Simulation summary

With LAK on r²SCAN geometries, we obtain for an O atom (bonded to 1 In and 2 Ga; 3.59 Å from the defect) at interstitial H (charge +1; as a hydroxyl; nearest metals Ga at 2.4 Å, Ga at 2.5 Å, Ga at 2.5 Å, Ga at 2.6 Å and Zn at 2.8 Å) in low-density non-crystalline InGaZnO$_4$ (mass density 5.24 g/cm³) (remark: such values missed their lab check; a learned potential made the glass) a quadrupole coupling C_Q of ¹⁷O of 3.90 MHz.